With LDA on r2SCAN geometries, we obtain for the extrinsic stacking fault (ESF) on (0001) in InP (P6_3mc) (remark: not checked against measurements) a fault energy per unit area of -37.7 mJ/m².
Calculations on a hafnium antisite on the aluminum site (HfAl) in Al3Hf (I4/mmm) (D022, mult. 4, site sym. -4m2) with RPBE + dilute-defect thermodynamics (remark: not checked against measurements) yield an E_f^eff (300 °C, stoichiometric) of 1.34 eV, an apparent defect formation energy at 300 °C, 0.2 at.% excess Al of 3.29 eV and an apparent defect formation energy at 300 °C, 0.2 at.% excess Hf of 0.36 eV.
With optB88-vdW//rev-vdW-DF2, we obtain for MoO2Br2 adsorbed on Mo(110) already carrying 5.3 H adatoms per square nanometre (in-plane cell area 1.12 nm²) (remark: the same calculation in rev-vdW-DF2 missed its lab check on clean surfaces; it may split as it lands) an adsorbate binding energy (negative = attractive) of -5.26 eV and a shift in adsorption energy vs. the clean surface (positive if weaker) of 0.11 eV.
With RPBE, we obtain for P substituting for Si at the Σ9 (221)[1-10] symmetric tilt grain boundary in fluorite CoSi2 (Γ = 1/1.27 atoms/nm²) (remark: not checked against measurements) a Rice-Wang change in work of separation per solute atom, solute at its most stable site on either fracture surface (negative if embrittling) of -0.48 eV.
Calculations on an isolated neutral Mg–Cu atom pair (lowest state found, referenced to the free atoms) with scalar-relativistic MP2 (remark: not checked against measurements) yield an interaction potential at an internuclear distance of 0.45 Å of 939.6 eV, an interaction potential at an internuclear distance of 0.5 Å of 690.6 eV, an interaction potential at an internuclear distance of 0.6 Å of 397.3 eV, an interaction potential at an internuclear distance of 0.7 Å of 242.5 eV, an interaction potential at an internuclear distance of 0.8 Å of 147.6 eV and an interaction potential at an internuclear distance of 0.9 Å of 88.65 eV.
Calculations on Cd on Al's site in α-Al2O3 (R-3c) (net spin 2 μB at charge +1 and 1 μB at charge 0) with DFT (r2SCAN) (remark: such energies were too low in their lab check) yield an Eem for electron capture at q = +1 (vertical, if radiative) of 5.95 eV and a vertical photoionisation energy for hole release from charge state +1 of 1.20 eV.
With RPBE, we obtain for HBr on p(2×2)-O/Ir(111), 0.25 ML O in fcc hollows (coverage 0.98 per nm², reacted: split into Br (on Ir) and H (on O), 1 Br-H bond opened) (remark: not checked against measurements; other products may be lower) a reactive chemisorption energy, gas-phase reference (negative = exothermic) of -0.68 eV.
Calculations on wurtzite GaN containing 41.7 at.% scandium relative to total cations (ε = +1% (biaxial), (0001) film, Ga28Sc20N48 SQS supercell, collective wurtzite-to-wurtzite inversion via the layered-hexagonal geometry) with HSE06 on r2SCAN+rVV10 geometries yield a calculated bandgap (at the transition state) of 2.94 eV.
With rev-vdW-DF2, we obtain for SiClN(CH3)2* → SiN(CH3)2* + Cl* on the Si-terminated C54-TiSi2(111) surface (remark: this method missed its lab check) a reaction barrier measured from the adsorbed reactant of 0.59 eV.
Calculations on the MoSi2(112) surface reaction HN(CH3)2* → N(CH3)2* + H* (tetragonal structure, Si-terminated slab, 14.5 at./nm² of preadsorbed Si) (in-plane cell area 1.24 nm²) with r2SCAN+rVV10//rev-vdW-DF2 (remark: the same calculation in rev-vdW-DF2 missed its lab check on clean surfaces' barriers; the surface itself rearranges; the layer rearranges into a higher form than its reference, and a lower one may exist; the layer is metastable) yield a reaction barrier measured from the adsorbed reactant of 0.75 eV.
With RPBE//rev-vdW-DF2, we obtain for C2H2 adsorbed on Rh(111) already carrying 4.0 N adatoms per square nanometre (in-plane cell area 1.01 nm²) (remark: the same calculation in rev-vdW-DF2 missed its lab check on clean surfaces) an adsorbate binding energy (negative = attractive) of -1.83 eV and a shift in adsorption energy vs. the clean surface (positive if weaker) of 0.26 eV.
Calculations on a C atom (bonded to 3 H and Al; one of 2 alike) of intact adsorbed AlMe2Cl on Ru(0001) with a quarter monolayer of atomic oxygen adsorbed at hcp hollows in a (2×2) arrangement (0.99 nm⁻² coverage) with r2SCAN ΔSCF on r2SCAN+rVV10 geometries (remark: its lab check passed, but had no case like this) yield a C 1s core-electron binding energy (CEBE) from EF on a scale anchored to one measured line of 282.78 eV.
With ωB97X-D3(BJ), we obtain for gaseous SeO2F2 (name: difluorodioxoselenium) a distance between the central Se atom and a coordinating O atom of 1.571 Å, a distance between the central Se atom and a coordinating F atom of 1.691 Å, a F–Se–F angle of 94 degrees, a F-Se-O bond angle of 108 degrees and an O–Se–O angle of 126 degrees.
With HSE06 on r2SCAN geometries, we obtain for an O atom (bonded to 1 In and 2 Ga; 3.25 Å from the defect) at an O vacancy (charge +2; the missing O was bonded to 1 In and 2 Ga; nearest metals Ga at 1.7 Å, Ga at 1.9 Å, In at 2.2 Å, In at 3.2 Å and Ga at 3.5 Å) in amorphous oxide of In and Ga in the atomic ratio 1:2 (remark: such values missed their lab check; a learned potential made the glass) a NQCC C_Q for ¹⁷O of 6.51 MHz.
Calculations on the band of the bend of OH bonded to Si (mixed with the motion of the slab's own bonds; the higher in wavenumber of 2 such; one mode per cell) at the reacting site before the step O-H* + Si(nPr)Cl3 → O-SiCl3* + C3H8 on α-cristobalite SiO2(101) surface with 4.9 single silanol groups per nm² (in-plane cell area of 1.6 nm²) with r2SCAN+rVV10 yield a weight of the assigned motion in the band of 71 %.
With r2SCAN-D4//ωB97X-D3(BJ), we obtain for the gas-phase dissociative electron attachment e⁻ + BH2(iPr) → BH(iPr)⁻ + H (remark: not checked against measurements; a ground state's spin is unsure) a 0 K thermochemical limit for the reaction of 4.08 eV.